Calculated properties

SrCa2Ru2O7 (space group Cmc21), (100) surface by r²SCAN+rVV10 -> electron work function 2.7 eV
triclinic Na3AgMg4(PO4)4·4H2O (space group #1) by HSE06 -> mean atomic volume 11 Å³ per atom
orthorhombic CdSnSe2 (space group #62) by PBEsol -> mass per unit volume 5.96 g/cm3, energy relative to competing phases 45 meV per atom
(010)-oriented orthorhombic Zr2MoBN2 surface (space group #63) by r2SCAN -> electron work function 2.3 eV
rhombohedral Mg4Zn4As2Te3Se2 (space group #160) by r²SCAN+rVV10 -> mass per unit volume 5.13 g/cm3, energy relative to competing phases 94 meV per atom, energy of cohesion 2.92 eV atom⁻¹
orthorhombic lead monoxide (space group #74) by HSE06 -> calculated bandgap 2.9 eV; vs measured: PbO (phase not stated): band gap 2.8 eV
(011)-oriented orthorhombic dichromium boride surface (space group #70), NSP calculation by r2SCAN -> surface energy γ 3.6 J m-2
monoclinic elemental iron (space group #8) by r2SCAN -> mass per unit volume 7.53 g/cm3, energy relative to competing phases 103 meV per atom, energy of cohesion 4.56 eV atom⁻¹, total DOS at the Fermi energy 0.68 per eV per atom; vs measured: Fe (bcc, Im-3m): cohesive energy 4.2 eV per atom; Fe (cubic): density 7.87 g/cm³
(100)-oriented monoclinic TlZnB5O10 surface (space group #14) by r2SCAN -> surface energy γ 0.7 J m-2
trigonal ordered ZnTe0.25Se0.75 (space group #156), interstitial H by the study of a defect (r²SCAN+rVV10, against HSE06's band edges) -> formation energy of the defect with the Fermi level at mid-gap, under growth conditions that favour it 2.22 eV
orthorhombic Tl2U2O7 (space group #74) by r2SCAN -> elastic shear modulus 37 GPa, modulus of elasticity 96 GPa
monoclinic Nb2ReNi9 (space group #12) by r2SCAN -> net magnetization 0.0 μB/atom